r²SCAN predicts that the (103) surface of FeCo2Si6 (I4/mmm) has a work function of 5.1 eV.
r²SCAN+rVV10 predicts that the (110) surface plane of Cu3Au2 (I4/mmm) has a work function of 5.0 eV.
r²SCAN+rVV10 predicts that the (02-21) surface plane of MoTc (P-3m1) has a work function of 4.0 eV.
r²SCAN+rVV10 predicts that the (20-1) surface of PdV2Se6 (C2/m) has a work function of 5.3 eV.
r²SCAN gives the (011) surface plane of Be2Mn2Al3Rh5Se16 (P2/m) a work function of 5.5 eV.
r²SCAN predicts that the (201) surface plane of L10 PtHg has a work function of 4.6 eV.
r²SCAN predicts that the (131) surface plane of Sc3AsSe2 (C2/c) has a work function of 3.1 eV.
r²SCAN predicts that the (111) surface of NbZn2Ga (P4/mmm) has a work function of 4.6 eV.
r²SCAN predicts that the (014) surface plane of ScHfB4 (Pmma) has a work function of 4.0 eV.
GGA-PBEsol gives the (11-22) surface plane of HfBeGe (P-6m2) a work function of 4.4 eV.
r²SCAN gives the (102) surface plane of ReTc2Si (P4/mmm) a work function of 4.8 eV.
r²SCAN+D4 predicts that the (01-15) surface plane of zirconium (R-3m) has a work function of 4.0 eV. In experiments on Zr (α, P63/mmc), the work function is 4.05 eV.